Simulation summary

## 0.5 ML O(3-fold hollow)/Mo(110)-(2×1), surface Mo atom (bonded to H, O and 10 Mo, and to As of the adsorbate; 1.1 Å below the adsorbate-free surface's top heavy atom; one of 2 alike) beside reacted AsH3 (split into AsH (on Mo) and 2 × H (on Mo)), coverage 0.89 per nm²
PBEsol ΔSCF on r2SCAN+rVV10 geometries results
remark: its lab check passed, but had no case like this; other products may be lower
core-level Mo 3d5/2 binding energy (from the Fermi level, calibrated to one measured line): 228.01 eV
core-level Mo 3d5/2 binding-energy shift (relative to the substrate's own line): 0.12 eV